{"compound": "Mg₃Y₂Cu₂", "space_group": "Cmmm", "method": "HISS+SOC", "remark": "doubtful: it relaxed to a cell whose proportions differ from the given one's by over 8%", "near-Fermi-level density of states (DOS, window half-width ≈ 0.4 eV) [states/eV per atom]": 0.457}
{"compound": "Sr₂TaNbO₆", "space_group": "P4/mmm", "system": "V_O× (next to 1 Nb and 1 Ta), 30 atoms per supercell", "method": "DFT-LDA", "near-Fermi-level density of states (DOS, window half-width ≈ 0.4 eV) [states/eV per atom]": 0.246}
{"compound": "CaLaInSn", "space_group": "F4̄3m", "system": "Sn_Ca×, 32 atoms per supercell", "method": "GGA-PBEsol", "near-Fermi-level density of states (DOS, window half-width ≈ 0.4 eV) [states/eV per atom]": 0.662}
{"compound": "epsilon-dititanium nitride", "system": "Hf_Ti, 6.25% Hf substitution", "method": "optB88-vdW", "near-Fermi-level density of states (DOS, window half-width ≈ 0.4 eV) [states/eV per atom]": 0.534}
{"compound": "Li₃BaNb₄O₁₂", "space_group": "Im3̄", "system": "Ga_Li, 1 out of 6", "method": "HSE06 hybrid DFT", "near-Fermi-level density of states (DOS, window half-width ≈ 0.4 eV) [states/eV per atom]": 0.125}
{"compound": "BaIrP", "space_group": "P2₁3", "system": "Se_P, 1 out of 8", "method": "DFT-LDA", "near-Fermi-level density of states (DOS, window half-width ≈ 0.4 eV) [states/eV per atom]": 0.284}
{"compound": "SrPdP", "space_group": "P213", "method": "r2SCAN+rVV10", "near-Fermi-level density of states (DOS, window half-width ≈ 0.4 eV) [states/eV per atom]": 0.367}
{"compound": "Sr₃TaAl₂O₉", "space_group": "P3̄m1", "system": "Ge_Al, 1 out of 6", "method": "TM", "near-Fermi-level density of states (DOS, window half-width ≈ 0.4 eV) [states/eV per atom]": 0.302}
{"compound": "Pt2Ge", "space_group": "I4/mmm", "method": "SCAN+rVV10", "near-Fermi-level density of states (DOS, window half-width ≈ 0.4 eV) [states/eV per atom]": 0.275}
{"compound": "Zr₃Ti₂N₅", "space_group": "C2/m", "system": "W_Zr (site 1 of 2), 1 out of 15", "method": "HSE03", "near-Fermi-level density of states (DOS, window half-width ≈ 0.4 eV) [states/eV per atom]": 0.322}
{"compound": "Hf2TiMo3N6", "space_group": "P1", "system": "neutral N vacancy (site 1 of 2), 36-atom cell", "method": "GGA-PBEsol", "near-Fermi-level density of states (DOS, window half-width ≈ 0.4 eV) [states/eV per atom]": 0.351}
{"compound": "TiMoMn₄", "space_group": "F4̄3m", "system": "V_Ti×, 24 atoms per supercell", "method": "GGA-PBEsol", "near-Fermi-level density of states (DOS, window half-width ≈ 0.4 eV) [states/eV per atom]": 1.367}
{"compound": "Y₈PSe₄S₃", "space_group": "R3̄m", "system": "Cᵢ×, 32 atoms per supercell", "method": "r2SCAN meta-GGA", "near-Fermi-level density of states (DOS, window half-width ≈ 0.4 eV) [states/eV per atom]": 0.353}
{"compound": "Hf₂Fe₃Sn", "space_group": "P6₃/mmc", "system": "V_Sn×, 36 atoms per supercell", "method": "r2SCAN meta-GGA", "near-Fermi-level density of states (DOS, window half-width ≈ 0.4 eV) [states/eV per atom]": 0.654, "spin polarization P close to the Fermi level [%]": -23.44, "cell spin magnetic moment [μB]": 29.62, "maximum site-projected spin moment [μB]": 2.509}
{"compound": "LaMn₂Al₂C", "space_group": "P4/mmm", "method": "r2SCAN meta-GGA", "remark": "doubtful: the cell may not be fully relaxed", "near-Fermi-level density of states (DOS, window half-width ≈ 0.4 eV) [states/eV per atom]": 0.555, "spin polarization P close to the Fermi level [%]": 22.02, "maximum site-projected spin moment [μB]": 2.473}
{"compound": "1T-tantalum disulfide", "system": "Zr_Ta, 25% Zr substitution", "method": "rev-vdW-DF2", "near-Fermi-level density of states (DOS, window half-width ≈ 0.4 eV) [states/eV per atom]": 0.445}
{"compound": "MoCoNi₂Si₅", "space_group": "I4̄m2", "system": "Ti_Mo, 1 out of 5", "method": "r2SCAN+SOC", "near-Fermi-level density of states (DOS, window half-width ≈ 0.4 eV) [states/eV per atom]": 0.373}
{"compound": "Hf₅S₃Se₅Te₂", "space_group": "P3m1", "method": "HSE06+D3(BJ)", "near-Fermi-level density of states (DOS, window half-width ≈ 0.4 eV) [states/eV per atom]": 0.161}
{"compound": "CaPdRuGe2", "space_group": "I-4m2", "method": "HSE06 hybrid DFT", "near-Fermi-level density of states (DOS, window half-width ≈ 0.4 eV) [states/eV per atom]": 0.269}
{"compound": "Sc₄Ni₄Ga₃Si", "space_group": "P2/m", "method": "HSE06 hybrid DFT", "near-Fermi-level density of states (DOS, window half-width ≈ 0.4 eV) [states/eV per atom]": 0.469, "mixing energy relative to ScNiGa and ScNiSi in the Imma structure [meV/atom]": -0.374}
{"compound": "Ti₂Pd₃Au₄", "space_group": "C2/m", "method": "r2SCAN+rVV10+SOC", "near-Fermi-level density of states (DOS, window half-width ≈ 0.4 eV) [states/eV per atom]": 0.477}
{"compound": "1T-vanadium diselenide", "method": "DFT-LDA", "near-Fermi-level density of states (DOS, window half-width ≈ 0.4 eV) [states/eV per atom]": 0.742, "spin polarization P close to the Fermi level [%]": 7.73, "maximum site-projected spin moment [μB]": 0.491}
{"compound": "Ag₂AsS₃", "space_group": "Cm", "method": "vdW-DF-cx", "near-Fermi-level density of states (DOS, window half-width ≈ 0.4 eV) [states/eV per atom]": 0.393}
{"compound": "La6IrTe2", "space_group": "P31m", "system": "neutral La interstitial, 27-atom cell", "method": "r2SCAN meta-GGA", "near-Fermi-level density of states (DOS, window half-width ≈ 0.4 eV) [states/eV per atom]": 0.914}
{"compound": "Pt₉InSn₂", "space_group": "P4/mmm", "system": "Al_Pt (site 3 of 4), 1 out of 36", "method": "r2SCAN meta-GGA", "near-Fermi-level density of states (DOS, window half-width ≈ 0.4 eV) [states/eV per atom]": 0.332}
{"compound": "AuAgCu₂", "space_group": "P4/mmm", "method": "vdW-DF-cx", "near-Fermi-level density of states (DOS, window half-width ≈ 0.4 eV) [states/eV per atom]": 0.269}
{"compound": "cubic inverse perovskite Ba₃SnN", "method": "r2SCAN+SOC", "near-Fermi-level density of states (DOS, window half-width ≈ 0.4 eV) [states/eV per atom]": 1.121}
{"compound": "Nb2MoSi2", "space_group": "P4/mbm", "method": "r2SCAN meta-GGA", "near-Fermi-level density of states (DOS, window half-width ≈ 0.4 eV) [states/eV per atom]": 0.582}
{"compound": "W₆PtNi", "space_group": "P4/mmm", "system": "Ni_Pt×, 32 atoms per supercell", "method": "r2SCAN meta-GGA", "near-Fermi-level density of states (DOS, window half-width ≈ 0.4 eV) [states/eV per atom]": 0.779}
{"compound": "Mg₉InSn₂", "space_group": "P4/mmm", "system": "Hᵢ×, 24 atoms per supercell", "method": "mBEEF", "remark": "doubtful", "near-Fermi-level density of states (DOS, window half-width ≈ 0.4 eV) [states/eV per atom]": 0.343}
{"compound": "Ca₂Ir₂InSn₃", "space_group": "Cm", "method": "GGA-PBEsol", "near-Fermi-level density of states (DOS, window half-width ≈ 0.4 eV) [states/eV per atom]": 0.408}
{"compound": "Ni5B3", "space_group": "Fmmm", "system": "Au substituting for Ni (4-fold site), 1 in 20", "method": "BEEF-vdW", "near-Fermi-level density of states (DOS, window half-width ≈ 0.4 eV) [states/eV per atom]": 0.512}